Calculated properties

tetragonal BaSrBiO₄ (barium strontium bismuth oxide) (space group I4mm); r²SCAN; mean atoms-in-molecules (AIM) charge on Ba: 1.55 e; mean atoms-in-molecules (AIM) charge on Sr: 1.62 e; mean atoms-in-molecules (AIM) charge on Bi: 2.19 e; mean atoms-in-molecules (AIM) charge on O: -1.34 e
orthorhombic BaGeOF₄ (space group Pbcm); r²SCAN; electron effective mass along the c axis: 0.44 mₑ; electron effective mass along b: 0.63 mₑ; me*[100]: 0.75 mₑ
P-phase NaNbO3 (space group Pbcm); r²SCAN; energy separation between the two highest valence bands: 0.00 eV
cubic Y₈CuSe₇ (yttrium copper selenide) (space group Fm3̄m); r²SCAN; DOS(EF): 0.55 per eV per atom